{"compound": "amorphous SiO₂ with 4.1×10¹⁴ OH/cm²", "system": "reaction O-H* + Ru(EtCp)2 → O-Ru(EtCp)* + EtCpH (Ru(EtCp)2 = bis(ethylcyclopentadienyl)ruthenium) at a full inhibitor layer of bis(dimethylamino)dimethylsilane (bound by SiMe2(NMe2)2 + H* → SiC4H12N* + C2H7N; 2.1 per nm²), less one molecule per cell,, 10 Pa gas pressure, 1.45 nm² cell", "method": "transition-state theory on rev-vdW-DF2//r2SCAN+rVV10", "remark": "not checked against measurements; one patch of a glass that a learned potential made; the reference layer relaxed to a lower form; the slab has a lower form; with estimated vibrations", "E_a(from adsorbed state, 250 °C) in the Arrhenius rate law [eV]": 2.19, "log10 of the forward rate constant from the adsorbed state (s⁻¹) at 250 °C": -10.1, "log10 of the rate constant of the reverse reaction in s⁻¹ at 250 °C": 7.2, "E_A (Arrhenius) for volatile product desorption at 250 °C [eV]": 1.33, "log10(k_des/s⁻¹) of the gaseous product at 250 °C": 5.0, "log10 of the reaction probability at 250 °C": -23.2}